* SnPbGe2CSi3 [Pm]: DFT-PBEsol (remark: doubtful: the cell and its end members may not have kept one structure) excess enthalpy over a mechanical mixture of Pm SnPbGe₃Si₃ and Pm SnPbC₃Si₃ 69.24 meV per atom